Simulation summary

formula  system  method  remark  ΔBE(In 3d) relative to the In mean in the defect-free film [eV]
amorphous In-Zn-O with In:Zn = 2:1  In atom (neighbours O at 2.18, 2.19, 2.20, 2.20 and 2.23 Å; H at 1.92 Å; nearest metal In at 3.03 Å; 1.92 Å from the defect) at an O vacancy holding one H (charge -1; as H on metal; the missing O was bonded to 3 In; nearest metals In at 1.7 Å, In at 1.9 Å, In at 2.2 Å, In at 3.3 Å and In at 3.7 Å)  r2SCAN ΔSCF  not checked against measurements; a learned potential made the glass; it may ionize in a larger cell; metals trap two of the electrons, and in HSE06 such forms are almost never as stable as charge +1; without the cell's charged background, about 0.2 eV higher per unit of positive charge  0.34